Calculated properties

- CaIrSi3 (I4mm): PBE ρ_calc 5.97 g/cm^3, energy above the convex hull of competing phases -14 meV/atom, energy of cohesion 5.21 eV atom⁻¹, total density of states (TDOS) at EF 0.38 per eV per atom
- lead(II) arsenate (R-3m): HSE06 calculated Eg 4.3 eV
- C15b YMgNi4: r²SCAN (remark: the magnetic order is undecided) net magnetization 0.1 Bohr magnetons per atom
- K2FeO4 (Fd-3m): r2SCAN+U calculated lowest direct bandgap 2.10 eV
- Cs5Fe4S9 (C2/m): r²SCAN calculated lowest direct bandgap 0.63 eV
- Li7Rh5Ir2B4 (Cmmm): r²SCAN net magnetization 0.0 Bohr magnetons per atom
- AlSiP (P3m1): r²SCAN ρ_calc 2.32 g/cm^3, energy above the convex hull of competing phases 58 meV/atom, energy of cohesion 4.32 eV atom⁻¹
- Rb2BrCl (R-3m): r2SCAN+rVV10 cell volume per atom 38 Å³/atom